Simulation summary

PBEsol ΔSCF on r²SCAN+rVV10 geometries run on bare (010) surface of NiSi (space group Pnma, b < a and b < c), O atom (in OH; bonded to H, and to Si of the surface) of reacted acetic acid (split into C2H3O (on Ni and Si) and OH (on Si)), areal coverage of 0.89 per square nanometer (remark: its lab check passed, but had no case like this; the thin slab distorts; the surface is metastable, as it has a lower form; other products may be lower) finished: core-level O 1s binding energy (from the Fermi level, calibrated to one measured line) = 531.38 eV
r²SCAN ΔSCF on r²SCAN+rVV10 geometries run on (111) face of TiN with a full O adlayer, one-third H-capped, occupying the positions of the missing next N layer, surface O atom (bonded to 3 Ti, and to Ti of the adsorbate; 0.1 Å above the adsorbate-free surface's top heavy atom) beside intact adsorbed TiCl4, areal coverage of 1.08 per square nanometer (remark: its lab check passed, but had no case like this; an idealized termination) finished: core-level O 1s binding energy (from the Fermi level, calibrated to one measured line) = 531.27 eV
RPBE ΔSCF on r²SCAN+rVV10 geometries run on Mo(110)-(2×1) with 0.5 ML of O in threefold hollow sites, surface O atom (bonded to 3 Mo; level with the surface's top heavy atom; one of 8 alike) finished: core-level O 1s binding energy (from the Fermi level, calibrated to one measured line) = 530.19 eV
HSE06 ΔSCF on r²SCAN+rVV10 geometries run on (101) surface of α-cristobalite SiO2 with a single-silanol density of 4.9 nm⁻², O atom (in Cl3H2HfO3Ti; bonded to H, Hf and Ti) of the adsorbed product of the step Hf-O-H* + TiCl4 → Hf-O-TiCl3* + HCl (earlier: HfCl4 binds at O-H and loses Cl as HCl, then H2O replaces the grafted group's Cl with OH, releasing HCl (three times)), areal coverage of 0.61 per square nanometer (remark: its lab check passed, but had no case like this; the product may have lower forms) finished: core-level O 1s binding energy (from the vacuum level of the adsorbate-free surface, calibrated to one measured line) = 538.29 eV, core-level O 1s binding-energy shift (relative to the substrate's own line) = 0.34 eV
RPBE ΔSCF on r²SCAN+rVV10 geometries run on clean Cu(100) surface, O atom (bonded to H and C, and to Cu of the surface) of intact adsorbed EtOH, areal coverage of 0.99 per square nanometer finished: core-level O 1s binding energy (from the Fermi level, calibrated to one measured line) = 532.97 eV
r²SCAN ΔSCF on r²SCAN+rVV10 geometries run on hydroxylated wurtzite ZnO(0001), with 5.6 bridging OH per nm², surface O atom (bonded to H and 2 Zn; accepting an H bond from O, donating an H bond to O; 0.3 Å above the adsorbate-free surface's top heavy atom) beside reacted acetic acid (split into C2H3O2 (on Zn) and H (on O)), coverage 0.92 per nm² (remark: the slab has an unscreened polarization field; the slab's own field lowers the top's lines by roughly 0.2 eV against the substrate's; other products may be lower) finished: core-level O 1s binding energy (from the vacuum level of the adsorbate-free surface, calibrated to one measured line) = 534.26 eV, core-level O 1s binding-energy shift (relative to the substrate's own line) = 0.98 eV, initial-state part of the O 1s shift (relative to the substrate's own line) = -0.05 eV
r²SCAN ΔSCF on HSE06+D3(BJ) geometries run on non-crystalline Al2O3 on (001)-oriented SnO, mean line of the regular O atoms inside the SnO in a stack (remark: one small model of the interface) finished: core-level O 1s binding energy (from the valence band maximum of SnO, calibrated to one measured line) = 530.49 eV
HSE06 ΔSCF on r²SCAN+rVV10 geometries run on bare hexagonal La2O3(0001) surface, surface O atom (bonded to 3 La, and to Mo of the adsorbate; 0.1 Å below the adsorbate-free surface's top heavy atom) beside the adsorbed product of the step MoO2Cl2 → MoO2Cl* + Cl*, areal coverage of 0.83 per square nanometer (remark: its lab check passed, but had no case like this; the product may have lower forms; a little less sure, as it converged slowly) finished: core-level O 1s binding energy (from the vacuum level of the adsorbate-free surface, calibrated to one measured line) = 533.51 eV
HSE06 ΔSCF on r²SCAN+rVV10 geometries run on (-111)-oriented monoclinic HfO2 after surface hydroxylation (2.3 × 10¹⁴ terminal and 2.3 × 10¹⁴ bridging OH groups/cm²), surface O atom (bonded to 3 Hf, and to W of the adsorbate; 1.1 Å below the adsorbate-free surface's top heavy atom) beside the adsorbed product of the step O-H* + WF6 → O-WF5* + HF, areal coverage of 0.76 per square nanometer (remark: its lab check passed, but had no case like this; the product may have lower forms) finished: core-level O 1s binding energy (from the vacuum level of the adsorbate-free surface, calibrated to one measured line) = 536.19 eV, core-level O 1s binding-energy shift (relative to the substrate's own line) = 1.00 eV
PBEsol ΔSCF on r²SCAN+rVV10 geometries run on am-Al2O3 with a surface OH concentration of 7.2 per nm², surface O atom (bonded to 3 Al; 3.0 Å below the adsorbate-free surface's top heavy atom) beside reacted SiMe3Cl (split into C3H9Si (on O) and Cl (with no bond to the surface)), areal coverage of 0.90 per square nanometer (remark: its lab check passed, but had no case like this; one small patch, and a learned potential made the glass; the surface is metastable, as it has a lower form; other products may be lower) finished: core-level O 1s binding energy (from the vacuum level of the adsorbate-free surface, calibrated to one measured line) = 535.73 eV, core-level O 1s binding-energy shift (relative to the substrate's own line) = -0.31 eV
RPBE ΔSCF on r²SCAN+rVV10 geometries run on pristine RuAl(110), O atom (bonded to C, and to Al of the surface; accepting an H bond from O) of intact adsorbed acetylacetone (enol), areal coverage of 1.00 per square nanometer (remark: its lab check passed, but had no case like this) finished: core-level O 1s binding energy (from the Fermi level, calibrated to one measured line) = 530.92 eV
PBEsol ΔSCF on r²SCAN+rVV10 geometries run on gaseous triethoxoantimony (Sb(OEt)3), O atom (bonded to C and Sb; one of 3 alike), isolated molecule (remark: its lab check passed, but lacked some of these elements) finished: core-level O 1s binding energy (from the vacuum level, calibrated to one measured line) = 537.10 eV, core-level O 1s binding-energy shift (relative to O bonded to 2 H in gaseous H2O) = -2.80 eV
PBEsol ΔSCF on r²SCAN+rVV10 geometries run on bare amorphous InGaZnO4, surface O atom (bonded to Ga, In and Zn; 2.5 Å below the adsorbate-free surface's top heavy atom) beside reacted ZnEt2 (split into C2H5Zn (on O) and C2H5 (on In)), coverage 0.86 per nm² (remark: its lab check passed, but had no case like this; one small patch, and a learned potential made the glass; other products may be lower) finished: core-level O 1s binding energy (from the vacuum level of the adsorbate-free surface, calibrated to one measured line) = 536.12 eV, core-level O 1s binding-energy shift (relative to the substrate's own line) = 0.03 eV
r²SCAN ΔSCF on r²SCAN+rVV10 geometries run on surface-hydroxylated anatase TiO2(001) (4.7 OH_t/nm²), surface O atom (bonded to H and Ti, and to Ti of the adsorbate; 0.3 Å above the adsorbate-free surface's top heavy atom) beside the adsorbed product of the step O-H* + O-Ti(NMe2)3* → (O)2Ti(NMe2)2* + HNMe2 (earlier: Ti(NMe2)4 binds at O-H and loses NMe2 as HNMe2), areal coverage of 0.78 per square nanometer (remark: its lab check passed, but had no case like this; the real surface's full reconstruction is left out; the product may have lower forms) finished: core-level O 1s binding energy (from the vacuum level of the adsorbate-free surface, calibrated to one measured line) = 537.38 eV, core-level O 1s binding-energy shift (relative to the substrate's own line) = 1.73 eV, initial-state part of the O 1s shift (relative to the substrate's own line) = 0.45 eV, final-state (screening) part of the O 1s shift (relative to the substrate's own line) = 1.28 eV
RPBE ΔSCF on r²SCAN+rVV10 geometries run on clean Ir(111) surface, O atom (in OH; bonded to H, and to 2 Ir of the surface) of the adsorbed product of the step H2O → OH* + H* (H2O dissociates at a bond to H), areal coverage of 0.98 per square nanometer (remark: the product may have lower forms) finished: core-level O 1s binding energy (from the Fermi level, calibrated to one measured line) = 530.71 eV
PBEsol ΔSCF on r²SCAN+rVV10 geometries run on bare GaAs(110), O atom (bonded to C, and to Ga of the surface; accepting an H bond from O) of intact adsorbed acetylacetone (enol), coverage 0.74 per nm² (remark: its lab check passed, but had no case like this; less sure, as electrons probably drifted into a level that the hole pulls down) finished: core-level O 1s binding energy (from the vacuum level of the adsorbate-free surface, calibrated to one measured line) = 537.54 eV
PBEsol ΔSCF on r²SCAN+rVV10 geometries run on Si(100)-p(2×2) (clean, buckled dimers), O atom (bonded to C; 4.3 Å above the adsorbate-free surface's top heavy atom; one of 3 alike) of intact adsorbed W(CO)6, areal coverage of 0.85 per square nanometer (remark: its lab check passed, but had no case like this; at best metastable, as a reacted form is lower; less sure, as electrons probably drifted into a level that the hole pulls down) finished: core-level O 1s binding energy (from the vacuum level of the adsorbate-free surface, calibrated to one measured line) = 538.47 eV
r²SCAN ΔSCF on r²SCAN+rVV10 geometries run on GaN(0001), with OH on three in four of the top Ga atoms and H2O on the rest, O atom (in ClMoO2; bonded to Mo; accepting an H bond from O; one of 2 alike) of the adsorbed product of the step O-H* + MoO2Cl2 → O-MoO2Cl* + HCl, coverage 0.95 per nm² (remark: its lab check passed, but had no case like this; the slab has an unscreened polarization field; the surface is metastable, as it has a lower form; the slab's own field lowers the top's lines by roughly 0.2 eV against the substrate's; the product may have lower forms) finished: core-level O 1s binding energy (from the vacuum level of the adsorbate-free surface, calibrated to one measured line) = 534.97 eV
PBEsol ΔSCF on r²SCAN+rVV10 geometries run on Ge(100)-p(2×2) (clean, buckled dimers), O atom (bonded to 3 Ge of the surface) of reacted O2 (split into 2 × O (on Ge)), areal coverage of 0.78 per square nanometer (remark: other products may be lower) finished: core-level O 1s binding energy (from the vacuum level of the adsorbate-free surface, calibrated to one measured line) = 535.59 eV
r²SCAN ΔSCF on HSE06 geometries run on Al2O3/InAs(001) stack (In-terminated substrate), mean line of the regular O atoms inside the amorphous Al2O3 in a stack (remark: one small model of the interface) finished: core-level O 1s binding energy (from the valence band maximum of InAs, calibrated to one measured line) = 530.74 eV
HSE06 ΔSCF on r²SCAN+rVV10 geometries run on gaseous 1-dimethylamino-2-propanol (Hdmap), O atom (bonded to H and C), isolated gas-phase molecule finished: core-level O 1s binding energy (from the vacuum level, calibrated to one measured line) = 537.85 eV, core-level O 1s binding-energy shift (relative to O bonded to 2 H in gaseous H2O) = -2.05 eV
PBEsol ΔSCF on r²SCAN geometries run on amorphous SiO2 between Mo(110) electrodes with 1.8 more O per nm², O atom (bonded to 3 Mo at 2.00 to 2.10 Å; 1.2 Å outside the electrode's outer plane) in a stack (remark: atoms' shifts narrowly missed their lab check; one small model of the interface; the stack has a lower, rebuilt form; the oxide's binding energies are probably too high) finished: core-level O 1s binding energy (from the Fermi level, calibrated to one measured line) = 530.47 eV
PBEsol ΔSCF on r²SCAN+rVV10 geometries run on bare, distorted (100) surface of cubic TaN, O atom (in CHO2; bonded to C, and to Ta of the surface; one of 2 alike) of reacted HCOOH (split into CHO2 (on Ta) and H (on N)), areal coverage of 0.65 per square nanometer (remark: its lab check passed, but had no case like this; the thin slab distorts; the surface is metastable, as it has a lower form; the slab is probably too thin, so it may be 0.4 eV off; other products may be lower) finished: core-level O 1s binding energy (from the Fermi level, calibrated to one measured line) = 532.59 eV
r²SCAN ΔSCF on r²SCAN+rVV10 geometries run on OH-terminated m-ZrO2(-111) (4.5 bridging OH nm⁻²), O atom (in C5H6OZr; bonded to H and Zr, and to Zr of the surface) of the adsorbed product of the step (O)2Zr(C5H5)(NMe2)* + H2O → (O)2Zr(C5H5)(OH)* + HNMe2 (earlier: ZrCp(NMe2)3 binds at O-H and loses NMe2 as HNMe2, then the grafted group loses NMe2 as HNMe2 to another O-H), areal coverage of 0.75 per square nanometer (remark: its lab check passed, but had no case like this; the product may have lower forms) finished: core-level O 1s binding energy (from the vacuum level of the adsorbate-free surface, calibrated to one measured line) = 535.82 eV, core-level O 1s binding-energy shift (relative to the substrate's own line) = 1.16 eV, initial-state part of the O 1s shift (relative to the substrate's own line) = 0.16 eV, final-state (screening) part of the O 1s shift (relative to the substrate's own line) = 1.00 eV